Calculated properties

compound & system & theory & remark & result \\
\hline
amorphous InGaZnO4 (a-InGaZnO4) & O atom (bonded to 1 In, 1 Ga and 1 Zn; 2.77 Å from the defect) at an O vacancy holding one H (charge -1; as H on metal; the missing O was bonded to 2 Ga and 1 Zn; nearest metals Ga at 1.9 Å, Zn at 2.1 Å, Ga at 2.7 Å, Ga at 3.1 Å and Zn at 3.4 Å) & r2SCAN & not checked against measurements; a learned potential made the glass; it may ionize in a larger cell; metals trap two of the electrons, and in HSE06 such forms are almost never as stable as charge +1; without the cell's charged background, about 0.2 eV higher per unit of positive charge; with the core hole its sign may differ & O 1s BE shift (initial state only) vs. mean O BE of the defect-free film -0.20 eV; O 1s binding energy shift in the initial-state approximation, relative to the same atom without the defect -0.06 eV \\
gaseous TaClBr2⁻ & quartet, anion of: dibromochlorotantalum & ωB97X-D3(BJ) & - & Ta–Cl separation 2.378 Å; central atom–ligand distance d(Ta–Br) 2.527 Å; angle subtended at Ta by two Br atoms 122 degrees; bromine–tantalum–chlorine angle 119 degrees \\
silicon (100) surface (2×1) whose dimers each carry one hydrogen atom and one NH2 group, with all the groups on the same side of the row & C atom (bonded to 3 H and Al; one of 2 alike) of intact adsorbed AlMe2Cl, 0.85 nm⁻² coverage & PBEsol ΔSCF on r2SCAN+rVV10 geometries & not checked against measurements & C 1s core-electron binding energy shift (ΔCEBE) relative to C attached to 3 H and Al in an isolated (CH3)2AlCl molecule -2.32 eV \\
β-Si3N4 & Mg at the Si position (Mg_Si), neutral defect with 2 unpaired electrons, concentration 1 × 10²⁰ cm⁻³, directionally averaged & r2SCAN + T-matrix and Boltzmann transport & this method missed its lab check; leaves out scattering by the defect's spin or reorientation; this method makes the pure crystal's conductivity far too high; the force constants are rough; sensitive to a small gap between the defect's levels & lattice thermal conductivity (LTC) at T = 200 K 106 W m-1 K-1; lattice thermal conductivity (LTC) at T = 400 K 61.9 W m-1 K-1; lattice thermal conductivity (LTC) at T = 600 K 45.7 W m-1 K-1 \\
an isolated pair of neutral Ti and In atoms & lowest electronic state found, the interaction energy over the bare nuclei's repulsion & scalar-relativistic r2SCAN & not checked against measurements; r2SCAN's free Ti atom has a configuration that isn't the lowest in CCSD(T) & screening function χ at an internuclear separation of 1.6 Å 0.00143; screening function χ at an internuclear separation of 1.8 Å 0.000694; screening function χ at an internuclear separation of 2 Å 0.000235; screening function χ at an internuclear separation of 2.2 Å -2.89e-05; screening function χ at an internuclear separation of 2.4 Å -0.000169 \\
reaction Ru(C2H5)Cp(CO)* → Ru(C2H5)(Cp)* + CO* on Ru(10-11) & - & harmonic transition-state theory on rev-vdW-DF2 & this method missed its lab check on barriers; the barrier may be far too high, as the path may not begin at the reactant's lowest pose; the path may not begin at the reactant's pose & log10(k_rev/s⁻¹) at 300 °C, per site at unit coverages 4.0 \\
fcc Rh(111) leads across roughly 10 Å of liquid-quenched Ti3SiN4 & minimum energy among 3 small samples, stack listed from the bottom, parallel close-packed rows, electrodes aligned with each other & PBEsol + Landauer transport & the same calculation in r2SCAN missed its lab check on sharp joins of pure metals; a learned potential made the glass & resistance-area product 8.70 fΩ m²; 1 − T̄ (T̄ = mean electron transmission probability) 95.0 %; conductance per area from the Landauer formula 0.1092 ×10¹⁵ S/m² \\
gas-phase reaction Al(CH3CH(CH2)CH3)2(EtCp) → Al(cyclo[C(CH2)CHCHCHCH])(CH3CH(CH2)CH3)2 + CH3 & - & a collision-limit estimate on ωB97M-V//PBE0-D3(BJ) with Lindemann falloff & not checked against measurements & upper-limit log10 k (k in s⁻¹) at 300 °C with 100 Pa of N2 as bath gas -10.3 \\
reaction of H2O with GeHF(SiH3)2 in water to give GeHF(OH)(SiH3) and SiH4 & 1 M in pure H2O, no dissociation, no explicit solvent waters & ωB97M-V/C-PCM//B3LYP-D4 & checked against only a few measurements & ΔG_rxn at 25 °C -34.8 kJ mol⁻¹ \\
Si-N bond scission by aqueous H3PO4 in Si(NHSiH3)(NH2)2-NHSiH3 (a model cluster for Si3N4) & 3 additional explicit water molecules, 1 M etchant, associative mechanism & B3LYP-D4/C-PCM & this method missed its lab check; probably overstates the barrier, as another protonated group would leave first; ωB97M-V's Si-N barriers are far below those from measured etch rates & increase in Gibbs energy at 25 °C across the pair of points setting the barrier in ωB97M-V 45.7 kJ mol⁻¹ \\
surface dissociation step C2H5* + * → C2H4* + H* on Ni/Si-terminated NiSi(111) & - & optB88-vdW//rev-vdW-DF2 & not checked against measurements & energy change of the surface reaction, each species adsorbed on its own -0.16 eV \\
gas-phase reaction Zn(C2H5)(acac) → Zn(C2H5)(CH3) + CH3C(O)CHCO & acac: acetylacetonate & PBE0-D3(BJ) & not checked against measurements & ΔH_298K of reaction 231.0 kJ mol⁻¹; ΔS_rxn (298 K, 1 bar) 203 J/(mol K) \\
periclase (MgO) & magnesium vacancies, defects of charge -2 at 1 × 10²⁰ cm⁻³, no scattering by free electrons or holes & PBEsol (partly with r2SCAN force constants) + T-matrix and Boltzmann transport & the same calculation in r2SCAN missed its lab check on dopants that give free carriers; the defect's scattering is probably a little low; the change in the bonds probably reaches beyond the atoms calculated; a lower structure may have been missed; this charge state may not be the stable one & LTC at 300 K with a 20 nm boundary MFP 16.4 W m-1 K-1; LTC at 300 K with a 100 nm boundary MFP 25.5 W m-1 K-1; LTC at 300 K with a 1000 nm boundary MFP 33.9 W m-1 K-1 \\
the gas-phase abstraction RhCl3 + SiH3 → RhCl2 + SiH3Cl & - & transition-state theory with Eckart tunneling on PW6B95-D3(BJ)//ωB97X-D3(BJ) & not checked against measurements; in ωB97M-V at 300 °C it's limited by collisions, so only an upper bound; a ground state's spin is unsure; needs a change of spin, so may be far slower; overstated, as the saddle lies below the reactants & common logarithm of the second-order rate constant k∞ in cm³/(molecule·s) at 100 °C via the doublet pathway -9.4; common logarithm of the second-order rate constant k∞ in cm³/(molecule·s) at 200 °C via the doublet pathway -9.3; common logarithm of the second-order rate constant k∞ in cm³/(molecule·s) at 300 °C via the doublet pathway -9.3; common logarithm of the second-order rate constant k∞ in cm³/(molecule·s) at 400 °C via the doublet pathway -9.2 \\
transition state in the aqueous cleavage of the V-O bond of VO(OH)2-OVO(OH)2 (a cluster model of V2O5) by water & 3 further explicit waters, in pure water, hydrolysis; at this point: V-O breaks & ωB97M-V/SMD//B3LYP-D4 & - & V-O WBO (bond to leaving group) 0.11; IAO atomic charge at the V centre 1.42 e; partial charge on the leaving oxygen from intrinsic atomic orbital analysis -0.71 e \\
gas-phase reaction MoOF4 + SiH3OSiOSiH3 → MoO(SiF(OSiH3)2)F3 & second reactant: a molecular model of a twofold Si, which is a silylene; surface modeled: silica & ωB97X-D3(BJ) & - & reacting Mo-F bond length in reactant 1 1.84 Å; MBO of the reacting Mo–F bond in reactant 1 0.90; first reactant's Hirshfeld charge on molybdenum 1.13 e \\